{"compound": "Ga3In2P3S3", "space_group": "Pmm2", "method": "r2SCAN", "average on-site IFC (In) [N/m]": 159, "average on-site IFC (Ga) [N/m]": 170, "average on-site IFC (P) [N/m]": 197, "average on-site IFC (S) [N/m]": 132}
{"compound": "CrUO4 (chromium uranate)", "space_group": "Pbcn", "method": "r2SCAN+U", "phonon cutoff frequency [cm⁻¹]": 725, "phonon band center [cm⁻¹]": 352, "Debye temperature from the mean phonon frequency [K]": 675, "largest gap in the phonon spectrum [cm⁻¹]": 29, "zero-point energy (ZPE) [meV/atom]": 65.4, "cv at 298 K [J/(g K)]": 0.327}